DFT results

Compound & Symmetry & Functional & Result \\
\hline
AgScS2 & P3m1, no. 156 & PET-OMat-S (machine-learned potential) & c44 14.65 GPa; Poisson's ratio ν_H in the Hill approximation 0.359; polycrystalline longitudinal sound velocity 4.763 km/s; speed of sound (shear waves, polycrystal) 2.235 km/s; elastic-constant Debye temperature T_D 270.8 K \\
ZnLiKSe2 & I-4m2, no. 119 & PET-OMat-S (machine-learned potential) & c44 5.05 GPa; Poisson's ratio ν_H in the Hill approximation 0.314; polycrystalline longitudinal sound velocity 3.399 km/s; speed of sound (shear waves, polycrystal) 1.769 km/s; elastic-constant Debye temperature T_D 204.3 K \\
Nb2TiCN2 & I4mm, no. 107 & PET-OMAD-S (machine-learned potential) & c44 137.5 GPa; Poisson's ratio ν_H in the Hill approximation 0.243; polycrystalline longitudinal sound velocity 8.269 km/s; speed of sound (shear waves, polycrystal) 4.817 km/s; elastic-constant Debye temperature T_D 729.9 K \\
SrIrZn2 & R3m & SevenNet-l3i5 (machine-learned potential) & c44 8.63 GPa; Poisson's ratio ν_H in the Hill approximation 0.368; polycrystalline longitudinal sound velocity 3.434 km/s; speed of sound (shear waves, polycrystal) 1.568 km/s; elastic-constant Debye temperature T_D 186.1 K \\
W4Mo3 & R3m & EAM (force field) & c44 145.5 GPa; Poisson's ratio ν_H in the Hill approximation 0.291; polycrystalline longitudinal sound velocity 5.622 km/s; speed of sound (shear waves, polycrystal) 3.050 km/s; elastic-constant Debye temperature T_D 403.1 K \\
Ti4Ga2CN & P-3m1 & PBEsol & c44 124.3 GPa; Poisson's ratio ν_H in the Hill approximation 0.205; polycrystalline longitudinal sound velocity 7.416 km/s; speed of sound (shear waves, polycrystal) 4.515 km/s; elastic-constant Debye temperature T_D 631.4 K \\
TlKTe2 & I4/mcm, no. 140 & BEEF-vdW & c44 6.43 GPa; Poisson's ratio ν_H in the Hill approximation 0.272; polycrystalline longitudinal sound velocity 2.226 km/s; speed of sound (shear waves, polycrystal) 1.245 km/s; elastic-constant Debye temperature T_D 123.1 K \\
SnPb3S2Se2 & R-3m, no. 166 & MACE-MPA-0 (machine-learned potential) & c44 33.80 GPa; Poisson's ratio ν_H in the Hill approximation 0.294; polycrystalline longitudinal sound velocity 3.285 km/s; speed of sound (shear waves, polycrystal) 1.773 km/s; elastic-constant Debye temperature T_D 193.8 K \\
ZnAu3 & P4/mmm, no. 123 & PET-OMAD-S (machine-learned potential) & c44 41.88 GPa; Poisson's ratio ν_H in the Hill approximation 0.436; polycrystalline longitudinal sound velocity 3.230 km/s; speed of sound (shear waves, polycrystal) 1.084 km/s; elastic-constant Debye temperature T_D 145.4 K \\
Ga5InSb6 & P-4m2, no. 115 & PBEsol & c44 34.60 GPa; Poisson's ratio ν_H in the Hill approximation 0.265; H_V (empirical estimate) 4.169 GPa; polycrystalline longitudinal sound velocity 3.926 km/s; speed of sound (shear waves, polycrystal) 2.221 km/s; elastic-constant Debye temperature T_D 238.0 K \\
RhNaRb2H6 & P-3m1, no. 164 & BLYP & c44 3.39 GPa; ω_max(Γ) of the simulation cell 1739 cm⁻¹; Poisson's ratio ν_H in the Hill approximation 0.237; polycrystalline longitudinal sound velocity 2.864 km/s; speed of sound (shear waves, polycrystal) 1.682 km/s; elastic-constant Debye temperature T_D 206.4 K \\
rhombohedral aluminium trifluoride & - & PBEsol & c44 74.05 GPa; ω_max(Γ) of the simulation cell 694.1 cm⁻¹; polycrystalline longitudinal sound velocity 6.274 km/s; speed of sound (shear waves, polycrystal) 4.452 km/s; elastic-constant Debye temperature T_D 645.0 K \\
InKS2 & R3m, no. 160 & PET-OMAD-S (machine-learned potential) & c44 21.26 GPa; Poisson's ratio ν_H in the Hill approximation 0.282; polycrystalline longitudinal sound velocity 4.480 km/s; speed of sound (shear waves, polycrystal) 2.470 km/s; elastic-constant Debye temperature T_D 286.0 K \\
Zn2MgAs2 & P-3m1, no. 164 & PBEsol & c44 24.03 GPa; Poisson's ratio ν_H in the Hill approximation 0.291; polycrystalline longitudinal sound velocity 4.554 km/s; speed of sound (shear waves, polycrystal) 2.473 km/s; elastic-constant Debye temperature T_D 309.3 K \\
Zn3Rh2IrZr3 & P-62m, no. 189 & PBEsol & c44 67.68 GPa; Poisson's ratio ν_H in the Hill approximation 0.380; polycrystalline longitudinal sound velocity 4.636 km/s; speed of sound (shear waves, polycrystal) 2.040 km/s; elastic-constant Debye temperature T_D 270.2 K \\
Bi2PbCd & I-42d, no. 122 & PET-OMAD-S (machine-learned potential) & c44 13.02 GPa; ω_max(Γ) of the simulation cell 135.7 cm⁻¹; Poisson's ratio ν_H in the Hill approximation 0.387; polycrystalline longitudinal sound velocity 2.403 km/s; speed of sound (shear waves, polycrystal) 1.031 km/s; elastic-constant Debye temperature T_D 102.3 K \\
SrLaNi2Sb2 & P-3m1 & SevenNet-l3i5 (machine-learned potential) & c44 31.11 GPa; Poisson's ratio ν_H in the Hill approximation 0.318; polycrystalline longitudinal sound velocity 3.975 km/s; speed of sound (shear waves, polycrystal) 2.053 km/s; elastic-constant Debye temperature T_D 235.8 K \\
CuAuLaCa & F-43m, no. 216 & PBEsol & c44 26.52 GPa; Poisson's ratio ν_H in the Hill approximation 0.327; polycrystalline longitudinal sound velocity 3.483 km/s; speed of sound (shear waves, polycrystal) 1.766 km/s; elastic-constant Debye temperature T_D 206.1 K \\
YRhGe3 & I4mm & PET-MAD-S 1.6 (machine-learned potential) & c44 29.78 GPa; Poisson's ratio ν_H in the Hill approximation 0.367; polycrystalline longitudinal sound velocity 4.359 km/s; speed of sound (shear waves, polycrystal) 1.998 km/s; elastic-constant Debye temperature T_D 251.9 K \\
TiMoNbIr & F-43m & PBEsol & c44 90.07 GPa; ħω_p (directional average) 3.572 eV; orientation-averaged ρλ product 14.64 10⁻¹⁶ Ω m²; Poisson's ratio ν_H in the Hill approximation 0.311; polycrystalline longitudinal sound velocity 5.726 km/s; speed of sound (shear waves, polycrystal) 2.999 km/s \\
CuBa2LiSb2 & P-6m2, no. 187 & PET-MAD-S 1.6+D3(BJ) (machine-learned potential) & c44 30.62 GPa; Poisson's ratio ν_H in the Hill approximation 0.200; polycrystalline longitudinal sound velocity 3.796 km/s; speed of sound (shear waves, polycrystal) 2.325 km/s; elastic-constant Debye temperature T_D 247.0 K \\
Sr2H3Br & P-3m1, no. 164 & PET-OMat-S (machine-learned potential) & c44 20.45 GPa; Poisson's ratio ν_H in the Hill approximation 0.250; polycrystalline longitudinal sound velocity 4.017 km/s; speed of sound (shear waves, polycrystal) 2.321 km/s; elastic-constant Debye temperature T_D 290.6 K \\
TlGaOs & I4mm, no. 107 & PET-OMat-S (machine-learned potential) & c44 28.99 GPa; Poisson's ratio ν_H in the Hill approximation 0.299; polycrystalline longitudinal sound velocity 3.132 km/s; speed of sound (shear waves, polycrystal) 1.676 km/s; elastic-constant Debye temperature T_D 210.9 K \\
Zr2Pd4ZnAl & P-3m1 & PET-OMat-S (machine-learned potential) & c44 35.59 GPa; Poisson's ratio ν_H in the Hill approximation 0.354; polycrystalline longitudinal sound velocity 4.881 km/s; speed of sound (shear waves, polycrystal) 2.323 km/s; elastic-constant Debye temperature T_D 300.6 K \\